Simulation summary

Crystal & Symmetry & Case & Theory & Theoretical direct gap E$_g$,dir [eV] & expt. \\
\hline
Sn$_4$S$_2$SeTe & - & isolated sheet, lattice parameters set to Ge$_4$S$_2$SeTe values & HSE06 & 1.551 & - \\
Be$_2$CaCS & P3m1 & +3.6% isotropic strain within the (0001) plane & PBE0@PBE & 4.174 & - \\
ScCu2InO4 & P-3m1 & - & GW (G0W0 from PBE) & 2.001 & - \\
MoSSe & - & isolated sheet, +1% in-plane uniaxial strain perpendicular to the shortest lattice vector & GFN1-xTB (tight binding) & 1.325 & - \\
WMoO6 & P4mm & -1% biaxial strain in the (001) plane & r2SCAN & 0.481 & - \\
Cd$_2$SeTe & P3m1 & uniaxial [1$\bar{1}$00] strain of -2% & AM05 & 0.153 & - \\
HfAl$_2$BaO$_6$ & R32 & - & PBE0 & 5.579 & - \\
beryllium selenide (BeSe) & P4$_2$/mnm & - & HSE06@PBE & 4.309 & BeSe (zincblende, F-43m): smallest direct gap = 5.5 eV (direct gap at zone centre) \\